Computed values

| formula | symmetry | system | functional | remark | result |
|---|---|---|---|---|---|
| Rb12Th6Se19 | Cm | - | HSE06 | - | theoretical band gap 2.91 eV |
| CaPb4Se5 | I4/mmm | - | r2SCAN+rVV10 | - | D_calc 7.38 g/cm^3; decomposition energy ΔE_d (compound minus competing phases) 9 meV/atom; cohesive energy 3.81 eV/atom |
| K2Mn4FeAlO12 | C2/m | - | r2SCAN+U | - | E_form -2.11 eV/atom |
| Ni3Si (211) surface | Pm-3m | spin-restricted | r2SCAN | - | vacuum work function 4.79 eV |
| D03-ordered Fe3Co | - | start: r²SCAN | G₀W₀@r2SCAN | - | hot-electron lifetime at 2 eV (G0W0) 8.1 fs; mean free path for inelastic scattering of 2 eV electrons at the G0W0 level 2.6 nm; G0W0 hole lifetime at 2 eV 6.8 fs; hole λ_inel (2 eV, G₀W₀) 1.1 nm; mean free path for inelastic scattering of 5 eV electrons at the G0W0 level 1.2 nm; single-shot GW IMFP of majority-spin electrons divided by that of minority-spin electrons at 2 eV 11.9 |
| Cs4PrDy2BiSeS7 | R3m | - | HSE06 | 4f levels left out | theoretical smallest direct gap 2.61 eV |
| CaW6O12 | R-3 | - | r2SCAN | - | incompressibility 114 GPa |
| Cs2Rb3KTa2O8 | R3 | - | r2SCAN | - | cell volume per atom 23.8 Å3/atom |